When the Ru (11-20)/1L-ZrNCl contact is calculated with r2SCAN+rVV10 with HSE06 band edges (remark: this method failed a lab check: a barrier's change between two contacts, against spectra), the electron barrier height is 0.009 eV and the hole barrier height is 2.873 eV. We ran r²SCAN on the TiRh$_{3}$/3C-SiC (110) interface and found that its interface energy E$_{int}$ is 1.58 J m-2. We ran r2SCAN+rVV10 on IrO$_{2}$ (100)/La$_{3}$TaO$_{7}$ (001) and found that its shortest film–substrate distance is 1.99 angstrom and its dipole potential step across the interface is 0.56 eV. When the a-Ta$_{0.9}$Sr$_{0.1}$O$_{1.71}$N$_{0.43}$–InP interface is calculated with r²SCAN (remark: a learned potential made the glass; this method failed its lab check), the dielectric film density is 7.334 g cm⁻³ and the relative permittivity of the insulating film at optical frequencies is 4.544. We ran HSE06 + SOC on the GaSb$_{0.9375}$As$_{0.0625}$/Ga$_{0.125}$In$_{0.875}$As interface, (001) orientation, at the in-plane lattice constant of GaSb and found that its ΔE$_{c}$ (Ga0.125In0.875As relative to GaSb0.9375As0.0625) is -0.781 eV, its ΔE$_{v}$ (GaSb0.9375As0.0625 relative to Ga0.125In0.875As) is 0.499 eV, its theoretical bandgap of GaSb0.9375As0.0625 is 0.500 eV and its theoretical bandgap of Ga0.125In0.875As is 0.218 eV. When Sb$_{2}$AsS$_{2}$ (2L) is calculated with r2SCAN+rVV10, the separation energy per unit area is 0.491 J m-2, the shear stiffness per unit area is 27.2 GPa/nm and the interlayer distance between facing atomic planes is 2.514 angstrom. When CaPtO$_{3}$ (110) deposited on La$_{2}$Zr$_{2}$O$_{7}$ (110) is calculated with r2SCAN+rVV10 with HSE06 band edges, the ΔE$_{v}$ (CaPtO$_{3}$ relative to La$_{2}$Zr$_{2}$O$_{7}$) is 1.22 eV and the ΔE$_{c}$ (CaPtO$_{3}$ relative to La$_{2}$Zr$_{2}$O$_{7}$) is -1.22 eV. When the a-Lu$_{0.6}$Zr$_{0.4}$O$_{1.7}$–GaN interface is calculated with dielectric-dependent PBE0 (remark: a learned potential made the glass), the theoretical insulator band gap is 5.757 eV.